Calculated properties

At the r²SCAN+rVV10 level, cubic zinc-blende GaN with 12.5% of the cations substituted by Be and 12.5% by Ti (zero external stress, random alloy modelled by one Ga36Be6Ti6N48 SQS) shows an effective coordination number around N of 3.9 and a mean bond length around N of 1.920 Å. At the r²SCAN molecular dynamics level, the recoil ejection of AlCl from the surface of initially adsorbate-free Al(110) slab with Cl added at an areal density of 13.3 nm⁻² (kick along the outward normal to the group fragment of 1 Al and 1 Cl as a whole with ligands that it shared with its neighbours, which has 6 Al-Al and 1 Cl-Al bonds to the surface and whose Al lies 5.69 Å below the highest atom, 0.90 nm² cell at 0 K, one trajectory after a recoil of 6.039 eV, the departing fragment being the kicked atoms with any ligands that hung on them, less any that have broken away) (remark: may be off, as the trajectory didn't conserve energy well) shows a kinetic energy of the departing fragment along the surface normal at t = 1067.74 fs of 0.35 eV, a kinetic energy of the departing fragment along the surface normal at t = 1098.91 fs of 0.28 eV and a kinetic energy of the departing fragment along the surface normal at t = 1145.66 fs of 0.05 eV. According to hybrid DFT (HSE06), the Ir_Ga defect in cubic GaAl3P4 (space group No. 215) (ordered alloy) has a nearest-neighbour distance d_NN of Ir (neighbour: P), charge +2 of 2.26 Å, a displacement of Ir from the lattice site in charge state +2 of 0.01 Å, a nearest-neighbour distance d_NN of Ir (neighbour: P), charge +1 of 2.28 Å, a displacement of Ir from the lattice site in charge state +1 of 0.08 Å, a nearest-neighbour distance d_NN of Ir (neighbour: P), charge 0 of 2.31 Å and a displacement of Ir from the lattice site in charge state 0 of 0.00 Å. According to hybrid DFT (HSE06), the Pt_i defect in ferroelectric LiNbO3 (remark: a lower state may be missing; a charge may not be stable; a further charge may be stable; the carriers may be the host's own; the guest may have taken a host atom's site; this method missed its lab check) has a most positive thermodynamically stable charge state of 6 e. At the HSE06-D3(BJ)//r²SCAN+rVV10 level, the etch step (*O)2Si(OH)2 + H2O(g) + H2O(g) → (*O)Si(OH)3 + *OH + H2O(g) (H2O breaking the Si-O back bond, with a second H2O as the proton's relay; once the site has reacted with 1 H2O) on amorphous Si2N2O with 1.7 × 10¹⁴ NH2/cm², 3.4 × 10¹⁴ OH/cm² and 3.4 × 10¹⁴ NH/cm² (at the silicon atom originally bound to oxygen at 1.61, 1.62, 1.64 and 1.65 Å, with the 1.65 Å bond being cleaved, 1.18 nm² slab model) (remark: its edge-sharing tetrahedra may be unusually reactive; one patch of a glass that a learned potential made; one site of one small amorphous model; the reference surface relaxed to a lower form; the surface is metastable, as it has a lower form) shows a calculated E_g (thin slab with surface states, after the step, any gaseous product desorbed) of 5.29 eV, a slab HOMO energy vs. vacuum after reaction, with any gas-phase product removed of -6.41 eV and a bottom of the slab's unoccupied states relative to vacuum at the end of the step, with any evolved gas removed of -1.11 eV. According to DFT (r2SCAN), an O atom (bonded to 1 In, 2 Ga and 1 Zn; 2.30 Å from the defect) at an O vacancy (charge +2; the missing O was bonded to 1 In, 1 Ga and 1 Zn; nearest metals Ga at 2.0 Å, Zn at 2.3 Å, In at 2.8 Å, Ga at 3.1 Å and Zn at 3.1 Å) in a-InGaZnO (In:Ga:Zn = 1:4:1) (remark: not checked against measurements; a learned potential made the glass; includes a lasting rearrangement of the glass; without the cell's charged background, about 0.2 eV higher per unit of positive charge; with the core hole its sign may differ) has an initial-state O 1s binding energy relative to the average for oxygen in the defect-free film of 0.45 eV and an initial-state O 1s core-level binding energy shift relative to the same atom in the defect-free structure of 0.49 eV. At the r²SCAN with semicore states level, an O atom (bonded to 2 Ga and 2 Zn at 1.84 to 2.22 Å) in amorphous GaZnO_x (Ga/Zn = 5/1) (melt-quench model no. 3, without defects) (remark: such values missed their lab check; a learned potential made the glass; the sign means little, as η is near 1) shows a ¹⁷O quadrupolar coupling constant C_Q of 3.71 MHz. At the r²SCAN+rVV10 level, the band of the antisymmetric C-H stretch of CH3 bonded to Si (6 modes per cell) at the reacting site after the step O-H* + SiMe3(NMe2) → O-SiMe3* + HNMe2 on hydroxylated m-ZrO2(001) surface at a bridging OH coverage of 7.5 nm⁻² (cell area 1.1 nm²) (remark: such values missed their lab check in r2SCAN+rVV10; the product may have lower forms) shows an intensity-weighted average harmonic wavenumber of 3089 cm^-1, an anharmonicity-corrected wavenumber (Morse model) of 2962 cm^-1 and an ω_harm (D in place of H) of 2285 cm^-1. At the DFT (r2SCAN) level, an O atom (bonded to 1 In and 2 Ga; 2.58 Å from the defect) at interstitial H (charge -1; as a hydroxyl; nearest metals In at 2.5 Å, In at 2.5 Å, Ga at 2.5 Å, Ga at 2.6 Å and In at 2.6 Å) in amorphous InGaO_x (In/Ga = 1/2) (remark: such values missed their lab check; a learned potential made the glass; metals trap two of the electrons, and in HSE06 such forms are almost never as stable as charge +1) shows a ¹⁷O quadrupolar coupling constant C_Q of 5.06 MHz and a quadrupolar asymmetry of 0.25. According to r²SCAN with half a core hole, an O atom (neighbours Ga at 1.88 Å (which has 5 O), Ga at 1.88 Å (4 O), Ga at 2.06 Å (5 O)) in amorphous InGaO_x (In/Ga = 1/5) (melt-quench model no. 5, without defects, 1 eV smearing, energy calibration from the experimental ZnO peak position) (remark: such values missed their lab check; a learned potential made the glass) has an onset energy of the oxygen K-edge NEXAFS spectrum at the 0.25 Mb level of 532.71 eV, a normalized first moment of the O K-edge XAS spectrum over 528–548 eV of 539.54 eV, an E_peak (O K-edge XAS, peak 1 of 3) of 534.4 eV, an O K-edge absorption peak energy (2nd of 3 peaks) of 540.9 eV and an O K-edge photoabsorption peak location (no. 3 of 3) of 544.6 eV. According to hybrid DFT (HSE06), an O atom (bonded to 2 Si at 1.55 to 1.70 Å with an angle of 166°; 1.6 Å from the defect's centre; 5.4 Å into the amorphous SiO2 from the other interface) at a Si dangling bond (backed by three O) (charge +1; 5.6 Å into the amorphous SiO2 from the interface) in a stack of N-incorporated SiO2 on Si(001) (remark: one small model of the interface) has an IAO-derived net atomic charge q(O) in the ground state of -0.86 e. According to rev-vdW-DF2, the band of the O-H stretch of hydrogen-bonded OH bonded to two Hf (one mode per cell) at the reacting site before the step N-H* + SiMe3(NMe2) → N-SiMe3* + HNMe2 on aminated monoclinic HfO2(001), with 3.8 bridging NH2 and 3.8 bridging OH per nm² (1.1 nm² cell) has a ⟨d⟩ of the stretching bonds of 1.011 Å.